[r2SCAN+rVV10] hexagonal Sb₂Te, isolated Zr solute atom (remark: it replaces Sb; with a chemical potential of 0.0 eV for the replaced atom): enthalpy of solution from the pure element = -1.75 eV
[DFT (r2SCAN)] Ni3PtSi4 (P21/m), dilute Y solute (remark: it replaces Si; with a chemical potential of -0.31 eV for the replaced atom): enthalpy of solution from the pure element = 0.17 eV
[DFT (r2SCAN)] Mn5Si3-type pentaniobium trisilicide, isolated As solute atom (remark: it replaces Si; with a chemical potential of -1.37 eV for the replaced atom): enthalpy of solution from the pure element = -1.36 eV
[DFT (r2SCAN)] alpha-titanium silicocarbide, isolated Au solute atom (remark: it replaces Si; with a chemical potential of -0.65 eV for the replaced atom): enthalpy of solution from the pure element = 0.08 eV
[DFT (r2SCAN)] N4 Ti3 V1 (Pm-3m), isolated Co solute atom (remark: it replaces V; with a chemical potential of -1.68 eV for the replaced atom): enthalpy of solution from the pure element = 0.70 eV
[DFT (r2SCAN)] TaRhGe (Pnma), dilute Te solute (remark: it replaces Ge; with a chemical potential of -0.69 eV for the replaced atom): enthalpy of solution from the pure element = 1.23 eV
[r2SCAN+rVV10] 1T-vanadium disulfide (P-3m1), dilute O-on-S substitution (remark: with a chemical potential of -0.06 eV for the replaced atom): enthalpy of solution from the pure element = -2.03 eV
[DFT (r2SCAN)] Ca1 P2 Pd2 (I4/mmm), isolated Mn solute atom (remark: it replaces Pd; with a chemical potential of -0.71 eV for the replaced atom): enthalpy of solution from the pure element = -0.57 eV